Computed values

r2SCAN meta-GGA predicts that YBiO3 (C2/m) has a formation energy from the elements of -2.52 eV per atom.
r2SCAN meta-GGA predicts that ZrTi2Fe9 (R-3m) has a formation energy from the elements of -0.14 eV per atom.